Calculated properties

Q: What does HSE give for tetragonal AgGaS$_2$ ((110) in-plane biaxial strain of +3%) (remark: doubtful: two programs disagree under PBEsol)?
A: The c is 10.78 angstrom.
In experiments on unstrained AgGaS2 (chalcopyrite, I-42d), a = 5.755, c = 10.28 Å (298 K).

Q: What does r²SCAN give for corundum-type V$_2$O$_3$ ((10-10) in-plane biaxial strain of -2.4%)?
A: The c is 13.68 angstrom, the ρ is 5.063 g/cm³, the average nearest-neighbor distance ⟨d$_{NN}$⟩ is 1.940 angstrom, the minimum distance from V to its nearest neighbors is 1.935 angstrom, the d$_{max}$ from V to its first coordination shell is 2.065 angstrom and the ε$_⊥$ (normal to the (10-10) plane) is 3.181 %.
Experimentally, unstrained V2O3 (karelianite, R-3c) has a = 4.99, c = 13.98 Å. Experimentally, unstrained V2O3 (rhombohedral, R-3c) has a density of 4.843 g/cm³ (298 K).

Task: estimate the r²SCAN result for LiHg$_2$AlSe$_4$ (I-4) ((110) in-plane biaxial strain of +1%).
Answer: c 12.03 angstrom, ρ 5.929 g/cm³, average nearest-neighbor distance ⟨d$_{NN}$⟩ 2.492 angstrom, minimum distance from Se to its nearest neighbors 2.403 angstrom, d$_{max}$ from Se to its first coordination shell 2.702 angstrom and ε$_⊥$ (normal to the (110) plane) -0.765 %

Task: estimate the HSE result for In4GaP5 (I-4) (-4.5% uniaxial strain along [100]).
Answer: c 5.918 angstrom, ρ 4.704 g/cm³, average nearest-neighbor distance ⟨d$_{NN}$⟩ 2.451 angstrom, minimum distance from Ga to its nearest neighbors 2.367 angstrom, d$_{max}$ from Ga to its first coordination shell 2.378 angstrom and strain averaged over the two transverse directions 1.513 %

Task: estimate the r²SCAN result for SnFe$_3$Ge$_2$ (P6/mmm) (uniaxially strained by -1% along [11-20]).
Answer: c 4.051 angstrom, ρ 7.631 g/cm³, average nearest-neighbor distance ⟨d$_{NN}$⟩ 2.525 angstrom, minimum distance from Fe to its nearest neighbors 2.515 angstrom, d$_{max}$ from Fe to its first coordination shell 2.595 angstrom and strain averaged over the two transverse directions 0.206 %

Q: What does HSE give for ordered PbS$_{0.5}$Se$_{0.25}$Te$_{0.25}$ (P4mm) (uniaxially strained by +3% along [100])?
A: The c is 12.50 angstrom, the ρ is 7.571 g/cm³, the average nearest-neighbor distance ⟨d$_{NN}$⟩ is 2.904 angstrom, the minimum distance from S to its nearest neighbors is 2.791 angstrom, the d$_{max}$ from S to its first coordination shell is 3.145 angstrom and the strain averaged over the two transverse directions is -1.017 %.

Q: What does r²SCAN+D3(BJ) give for S (P4$_2$/mnm) (remark: doubtful)?
A: The c is 2.997 angstrom.

Q: What does r²SCAN+rVV10 give for TlCdFBr$_2$ (P2$_1$/m) ((001) in-plane biaxial strain of +1%) (remark: doubtful)?
A: The c is 8.708 angstrom.

Task: estimate the r²SCAN result for Nb2O5 (C2/m) (+3% uniaxial strain along [001]) (remark: doubtful: two programs disagree under PBEsol).
Answer: c 5.650 angstrom

Task: estimate the r²SCAN+D3(BJ) result for trigonal Se (P3121) (-2% biaxial strain in the (10-10) plane).
Answer: c 4.921 angstrom, ρ 4.879 g/cm³, average nearest-neighbor distance ⟨d$_{NN}$⟩ 2.375 angstrom, minimum distance from Se to its nearest neighbors 2.374 angstrom, d$_{max}$ from Se to its first coordination shell 2.377 angstrom and ε$_⊥$ (normal to the (10-10) plane) 3.609 %
When unstrained Se (grey hexagonal, P3121) is measured, a = 4.366, c = 4.959 Å. When unstrained Se (metallic, P3121) is measured, the density is 4.79 g/cm³ (298 K).

Task: estimate the r²SCAN result for ordered Mg$_{0.2}$Zn$_{0.8}$O (I4/mmm) ((100) in-plane biaxial strain of +0.75%).
Answer: c 21.48 angstrom, ρ 6.215 g/cm³, average nearest-neighbor distance ⟨d$_{NN}$⟩ 2.129 angstrom, minimum distance from O to its nearest neighbors 2.118 angstrom, d$_{max}$ from O to its first coordination shell 2.170 angstrom and ε$_⊥$ (normal to the (100) plane) -0.573 %

Task: estimate the r²SCAN result for CaPd2GeAs (Fmm2).
Answer: c 10.17 angstrom, ρ 7.079 g/cm³, average nearest-neighbor distance ⟨d$_{NN}$⟩ 2.630 angstrom and mean bond length at the Ge site for 5-fold coordination 2.485 angstrom